First-principles data

Calculations on MnCoNiZn (F-43m) with PBEsol (remark: without LO-TO splitting) yield a highest-frequency Γ mode without LO–TO splitting of 271 cm^-1.

Calculations on Au2Zn (Cmc21) with PET-OMat-S (machine-learned potential) (remark: without LO-TO splitting) yield a highest-frequency Γ mode without LO–TO splitting of 182 cm^-1.

With r²SCAN, we obtain for YbMn2Sb2 (P-3m1, no. 164) (remark: without LO-TO splitting) a highest-frequency Γ mode without LO–TO splitting of 199 cm^-1.

With HSEsol, we obtain for wurtzite CdSe ((10-10) in-plane biaxial strain of +2%) (remark: without LO-TO splitting) a highest-frequency Γ mode without LO–TO splitting of 183 cm^-1.

Calculations on delta-Pd2Al3 (P-3m1) with HSE06 (remark: without LO-TO splitting) yield a highest-frequency Γ mode without LO–TO splitting of 334 cm^-1.

Calculations on In2B3As2Sb3 (Imm2) with r²SCAN (remark: without LO-TO splitting) yield a highest-frequency Γ mode without LO–TO splitting of 559 cm^-1.

Calculations on Pd3Au (I4/mmm, no. 139) ((100) in-plane biaxial strain of -2.25%, no out-of-plane cell relaxation) with PET-OMat-S (machine-learned potential) (remark: without LO-TO splitting) yield a highest-frequency Γ mode without LO–TO splitting of 216 cm^-1.

With PBEsol, we obtain for YScIn2N4 (C2/m, no. 12) ((001) in-plane biaxial strain of -1.2%) (remark: without LO-TO splitting) a highest-frequency Γ mode without LO–TO splitting of 586 cm^-1.